Computed values

Compound & Symmetry & Case & Functional & Calculated band gap [eV] \\
\hline
tetragonal MgBa$_2$F$_6$ & No. 139 & (001) biaxial strain, ε = -0.75% & B1WC & 8.56 \\